Simulation summary

When cubic elpasolite MnKCs2F6 is calculated with LAK, the magnetic moment is 0.40 μB/atom.

When FeNbSb in No. 216 is calculated with revTPSS, the magnetic moment is 0.00 μB/atom.